Calculated properties

La$_{6}$SiTe$_{5}$ in P-3m1, no. 164; r2SCAN+D4; B$_{0}$ 58 GPa
CoHf2Te2 in C2/m; r2SCAN+rVV10; elastic shear modulus 12 GPa; E-modulus 33 GPa
AgW13Te4Se22 in R3; r2SCAN+rVV10; area-averaged γ of the equilibrium crystal shape (ECS) 0.40 J m⁻²; fraction of the Wulff shape covered by the predominant {hkl} family 68 %; flatness of the equilibrium crystal habit 5.21; crystal elongation from the Wulff construction 1; Wulff crystal sphericity 0.62; 5 nm particle formation energy -0.331 eV/atom
LiRuZnSb in F-43m; HSE06; calculated E$_{gap}$ 0.00 eV
Cs2Nb7O18 in P-3m1; r2SCAN; calculated E$_{gap}$ 0.00 eV
Zr6Pd2Au in I4/mmm, (110) surface; r2SCAN; γ$_{surf}$ 1.83 J m⁻²
BaCuGa in C2/m, no. 12, (20-1)-oriented surface; r2SCAN; work function φ 1.97 eV
SbOF$_{3}$ in P2$_{1}$/m, no. 11; the study of doping limits (r2SCAN+rVV10, against HSE06's band edges); n-type doping limit below the CBM 0.04 eV
BiSc3(BO3)4 in R3; r2SCAN; elastic shear modulus 57 GPa; E-modulus 151 GPa
Ta$_{3}$Pt$_{2}$ in I4/mmm, no. 139, (001)-oriented surface; r2SCAN; work function φ 4.81 eV
KTaTe$_{2}$ in P6$_{3}$/mmc, no. 194, (21-30)-oriented surface; r2SCAN+rVV10; γ$_{surf}$ 0.52 J m⁻²
Y$_{2}$Bi$_{12}$RuO$_{21}$(TeO$_{3}$) in R3, no. 146; r2SCAN; net magnetic moment μ 0.00 μ_B/atom
Tl$_{3}$Nb$_{2}$Se$_{4}$ in R3m, no. 160; r2SCAN+rVV10; calculated E$_{gap}$ 0.00 eV
Nb$_{2}$PtTe$_{4}$ in C2/m, no. 12, (101)-oriented surface; r2SCAN; γ$_{surf}$ 0.11 J m⁻²
Sr$_{2}$PtGe in Amm2, no. 38; r2SCAN+rVV10; V/N 28.1 Å3/atom
CaLaGa3O7 in Cmm2; r2SCAN; D$_{calc}$ 4.98 g/cm^3; formation energy ΔE$_{cp}$ relative to the most competing phases 3 meV/atom; E$_{coh}$ 5.51 eV/atom
SrCaAgIO6 in P21; HSE06; E$_{form}$ -1.49 eV/atom
Cs$_{2}$K$_{2}$Mg$_{3}$F$_{10}$ in I4/mmm, no. 139; HSE06; calculated E$_{gap}$ 8.83 eV
RbAcTa$_{2}$O$_{7}$ in P4/mmm, no. 123; r2SCAN; B$_{0}$ 88 GPa
SnGe2Si in Cmcm; r2SCAN; D$_{calc}$ 4.86 g/cm^3; formation energy ΔE$_{cp}$ relative to the most competing phases 63 meV/atom; E$_{coh}$ 3.86 eV/atom
TaB in Pnma, (102) surface; r2SCAN; γ$_{surf}$ 3.50 J m⁻²
Cs$_{2}$Ag in P-3m1, no. 164, (01-13)-oriented surface; r2SCAN+rVV10; γ$_{surf}$ 0.13 J m⁻²
Li$_{2}$RhBi in F-43m, no. 216, (110)-oriented surface; r2SCAN (remark: on (110), O next to Li, H to Rh); dissociative chemisorption energy of H$_{2}$O with fragments on neighbouring sites at the r²SCAN level -1.67 eV
Ag$_{15}$Cu$_{8}$Hg(PO$_{4}$)$_{8}$ in P1, no. 1; r2SCAN; V/N 12.8 Å3/atom
NaNi$_{2}$AlO$_{6}$ in P1, no. 1, (001)-oriented surface, nonmagnetic calculation; r2SCAN+U+rVV10 (remark: may be polar); γ$_{surf}$ 0.50 J m⁻²
PbZrO$_{4}$ in P2/c, no. 13; r2SCANh; net magnetic moment μ 0.00 μ_B/atom
Ba$_{9}$Sr$_{2}$Si$_{4}$O$_{19}$ in I4mm, no. 107; r2SCAN; calculated E$_{g}$^dir 3.07 eV
Sc3WRu4 in R-3m, (10-10) surface; r2SCAN; γ$_{surf}$ 2.59 J m⁻²
rutile MoO2 in P42/mnm; r2SCAN+U; D$_{calc}$ 6.13 g/cm^3; formation energy ΔE$_{cp}$ relative to the most competing phases -93 meV/atom; D(E$_{F}$) 0.10 per eV per atom [observed: MoO2 (P21/c): density 6470 kg/m³ (298 K)]
MgIn$_{9}$ in R-3m, no. 166; r2SCAN+rVV10; E$_{form}$ -0.02 eV/atom
CsCuSnSe3 in C2/c; r2SCAN+rVV10; elastic shear modulus 10 GPa; E-modulus 26 GPa
LiMo$_{2}$N$_{3}$ in P6$_{3}$22, no. 182, neutral N monovacancy; r2SCAN; vacancy-induced Δμ$_{tot}$ 1 Bohr magnetons